| crystal | space group | case | method | calculated E_gap [eV] | expt. |
|---|---|---|---|---|---|
| orthorhombic La₄GeAsSe₂ | Imma, No. 74 | Imma atomic arrangement with 62% mixed pairs | r2SCAN | 0.00 | - |
| trigonal NbW₃S₃Se₅ | P3m1, No. 156 | at a pressure of 3 GPa | HSE06+D3(BJ) | 0.00 | - |
| cubic titanium aluminum nitride TiAl₃N₄ | Pm3̄m, No. 221 | cell parameters taken from Al₃InN₄ | PBEsol+DMFT | 0.00 | - |
| Cd2Be4Se3Te3 | P3m1 | - | CAM-B3LYP | 3.94 | - |
| monoclinic vanadium titanium niobium sulfide VTiNbS₆ | Cm, No. 8 | uniaxial [010] strain of -1.5% | rev-vdW-DF2 | 0.00 | - |
| hexagonal Hf₄SnC₂As | P6̄m2, No. 187 | - | rMGGAC | 0.00 | - |
| tetragonal Nb-Ag compound Nb₅Ag₂ | I4/mmm, No. 139 | +1.2% biaxial strain parallel to (110) | PBEsol | 0.00 | - |
| orthorhombic ordered KLi₂Sb₀.₅As₀.₅ | Pmm2, No. 25 | - | DD-r2SCANH | 1.80 | - |
| orthorhombic rubidium silver hafnium selenide Rb₂Ag₂HfSe₄ | C222, No. 21 | - | PBEsol | 1.55 | - |
| monoclinic niobium vanadium oxide NbVO₅ | Cc, No. 9 | - | r2SCANh | 3.11 | - |
| trigonal Ca-Y-Au-Sn compound CaYAu₂Sn₂ | P3̄m1, No. 164 | - | HSE06 | 0.00 | - |
| ZrMo2O8 | P-3m1 | -1% uniaxial strain along [11-20] | rev-vdW-DF2 | 3.10 | - |
| monoclinic Ag₂HgSiSTe₃ | Cm, No. 8 | - | PBEsol | 0.31 | - |
| tetragonal strontium nickel zinc germanide Sr₂Ni₃ZnGe₄ | P4̄m2, No. 115 | - | HSE12 | 0.00 | - |
| wurtzite-stannite MgCu₂SiS₄ | - | +1.5% biaxial (100) strain at constant perpendicular cell length | PBEsol | 1.59 | unstrained MgCu2SiS4 (orthorhombic, Pmn21): band gap = 3.2 eV |
| orthorhombic lithium mercury bromide Li₂HgBr₄ | Ama2, No. 40 | - | HSE06 | 3.02 | - |